formula	symmetry	case	functional	remark	result
[Fe(C5HF6O2)(H2O)4]²⁺(aq)	-	octahedral, sextet, ligand bound by 2 carbonyl O; ligand, in any protonation state: hexafluoroacetylacetonate	B3LYP-D4/C-PCM with 12 explicit outer waters	-	mean bond length from Fe to the ligand's carbonyl O 2.042 Å; d_avg(Fe–OH₂) 2.027 Å; number of solute–outer water hydrogen bonds with the solute as donor 8; hydrogen-bond number N_HB (donor: outer waters, acceptor: solute) 1
clean (110) facet of Mo	-	tricarbonyl(trimethylenemethane)ruthenium adsorbed on a full inhibitor layer of acetic acid (bound by AcOH → C2H3O* + O* + ½ H2; 3.9 per nm²), 1.54 nm² slab cell, gas phase at 10 Pa	transition-state theory on rev-vdW-DF2//r2SCAN+rVV10	not checked against measurements; the inhibitors move aside, over an unknown barrier; with estimated vibrations	log₁₀ of the equilibrium fractional surface coverage of the undissociated molecule at 250 °C, reactions excluded -10.7
monoclinic HfO2	-	N–H complex (N_{O}–H_{i}), charge -1, spin 1/2, on the O site with 3 Hf at a mean 2.08 Å, about C1 symmetry, nucleus: O with 4 Hf at 2.11 to 2.26 Å, 2.2 Å from the atom with the most spin	PBEsol on HSE06 geometries	this charge is never the stable one	Fermi contact hyperfine coupling a_iso of ¹⁷O 0.70 MHz; electron–nuclear dipolar coupling constant T for ¹⁷O (A∥ = A_iso + 2T) -4.77 MHz; eQV_zz/h at the ¹⁷O nucleus -0.32 MHz; Voronoi spin population of the atom 0.066 electrons
adsorbed Ir monomer on the clean (0001) surface of beta-Si3N4	-	no chemical reaction with the support	HSE06+D3(BJ)//r2SCAN+rVV10	the same calculation in r2SCAN+rVV10 missed its lab check; the surface is metastable, as it has a lower form	energy gain on adsorption of an isolated atom, E(slab) + E(free atom) − E(adatom/slab) 5.78 eV
gas-phase ion-pair process e⁻ + SbCl2(NCO) → SbCl2⁺ + NCO⁻ + e⁻	-	-	PBE0-D3(BJ)//ωB97X-D3(BJ)	not checked against measurements	0 K thermochemical limit for the reaction 8.23 eV
splitting of adsorbed N2H4 into adsorbed NH2NH and one hydrogen adatom on the nitrogen-terminated (10-11) plane of epsilon-phase TaN	-	-	harmonic transition-state theory on optB88-vdW//rev-vdW-DF2	the same calculation in rev-vdW-DF2 missed its lab check on barriers	200 °C forward rate constant, log10(k/s⁻¹) 9.2; 300 °C forward rate constant, log10(k/s⁻¹) 9.9; 400 °C forward rate constant, log10(k/s⁻¹) 10.4; log10 k_b (s⁻¹ per site, unit coverages) at 300 °C -3.9; log10 of the reactive sticking coefficient at 300 °C 0.0
a C dangling bond (backed by three Si, a C adatom over a second-layer C) with added F near the interface of SiO2 on the polar faces of 4H-SiC	-	0.4 Å into the amorphous SiO2 from interface 1, the Si face, (0001), of 4H-SiC against SiO2	HISS	one site in one model; the site was built around H, so may be tight; a lower structure may be missing; not checked against measurements	E_b(F) at constant q = 0 (vs. free F atom, E_b > 0 means bound) 4.76 eV; fluorine binding energy referenced to the isolated atom (ε_F = E_VBM of 4H-SiC, positive if favorable) 1.92 eV; binding energy with respect to free atomic fluorine for a mid-gap Fermi level in 4H-SiC (positive means favourable) 3.75 eV; energy released on binding a free F atom with the Fermi level at the bottom of the 4H-SiC conduction band 4.76 eV
substrate-free film of 7 cation layers cut parallel to (0001) from a wurtzite-type ZnO crystal (P63mc)	-	clean slab	PBEsol on r2SCAN+rVV10 geometries	not checked against measurements; unsure, as the film's gap is nearly or fully closed in r2SCAN+rVV10	vacuum level (VL) offset of the +P face with respect to the −P face -3.73 eV
Si	Fd-3m, No. 227	interstitial tantalum atom at the Frank partial dislocation bounding an extrinsic stacking fault, Burgers vector 1/3⟨111⟩, line along ⟨110⟩, fault plane (111), core structure: 5/7 ring, with every atom fourfold, one defect per 15.4 Å of line	HSE06 on r2SCAN geometries	the same calculation in r2SCAN missed its lab check	defect–dislocation binding energy for q = 0, positive for attraction 1.57 eV; defect–dislocation binding energy for q = +1, positive for attraction 1.47 eV
K atom dissolved interstitially in amorphous Si2N2O	-	electron chemical potential at midgap	HSE06 on r2SCAN geometries	not checked against measurements; a learned potential made the glass; the guest binds to a flaw of the glass in some cells	q of the most stable charge state 1 e
4H-SiC	-	Zr-for-C substitution, 4H crystal, defect of charge +2, Zr sitting off the k-type C lattice site, carrier-phonon scattering omitted, orientation-averaged	r2SCAN + T-matrix and Boltzmann transport	this method missed its lab check on dopants that give free carriers; the defect's scattering is probably a little low	κ_lat(300 K) at a defect concentration of 1×10¹⁷ cm⁻³ 425 W/(m·K); κ_L at room temperature with 1 × 10¹⁸ defects/cm³ 397 W/(m·K); phonon thermal conductivity at room temperature and a defect density of 1 × 10¹⁹ cm⁻³ 274 W/(m·K); lattice heat conductivity for 1 × 10²⁰ defects per cubic centimetre at room temperature 111 W/(m·K)
reaction NbH2Cp2* → NbH2(Cp)* + (Cp)* on Si-terminated NbSi2(10-12)	-	-	harmonic transition-state theory on optB88-vdW//rev-vdW-DF2	the same calculation in rev-vdW-DF2 missed its lab check on barriers; a much lower path may exist; the saddle is mainly another motion than the bond's breaking	200 °C forward rate constant, log10(k/s⁻¹) -6.6; 300 °C forward rate constant, log10(k/s⁻¹) -3.2; 400 °C forward rate constant, log10(k/s⁻¹) -0.8